tetragonal Y2ZrAg (space group P4/mmm, no. 123) was studied in r2SCAN, where its d ln M/d ln V equals 5.29 and its K equals 63.8 GPa.